First-principles data

| Formula | Space group | System | Theory | Remark | Result |
|---|---|---|---|---|---|
| transformation of surface-bound Cp into surface-bound CHCHCHCHCH on Ru(0001) | - | - | rev-vdW-DF2 | - | transition-state C–C bond length for the bond being broken 1.97 angstrom; absolute value of the transition-state imaginary frequency, frozen slab 476 cm⁻¹; transition-state net Bader charge of the adsorbate -0.58 e; ZPVE correction to the forward barrier height -0.08 eV |
| Σ3 (112)[1-10] symmetric tilt grain boundary in CsCl-type NiAl | - | - | RPBE | not checked against measurements | work of separation 3.16 J/m2 |
| orthorhombic hafnium zirconium oxide HfZrO$_4$ | No. 65 | gallium-for-hafnium substitution ($\mathrm{Ga_{Hf}}$) | HSE06 | this charge state isn't settled | distance between Ga and its nearest neighbor O in the +2 charge state 1.83 angstrom; Ga off-site displacement, q = +2 0.49 angstrom; distance between Ga and its nearest neighbor O in the +1 charge state 1.87 angstrom; Ga off-site displacement, q = +1 0.34 angstrom; distance between Ga and its nearest neighbor O in the -1 charge state 2.04 angstrom; Ga off-site displacement, q = -1 0.01 angstrom |
| a-InGaZnO$_4$ obtained at a quenching rate of 3 K ps⁻¹ | - | Ga atom (bonded to 4 O; 3.20 Å from the defect) at an O vacancy holding one H (charge +1; as H on metal; the missing O was bonded to 1 Ga and 3 Zn; nearest metals Ga at 1.8 Å, Zn at 1.9 Å, Zn at 2.9 Å, Zn at 3.1 Å and Ga at 3.3 Å) | r²SCAN | not checked against measurements; a learned potential made the glass; includes a lasting rearrangement of the glass; without the cell's charged background, about 0.2 eV higher per unit of positive charge; with the core hole its sign may differ | Ga 1s XPS binding energy shift (initial-state approximation) referenced to the mean of all Ga sites in the defect-free film 0.10 eV; Ga 1s binding energy shift in the initial-state approximation, relative to the same atom without the defect -0.03 eV |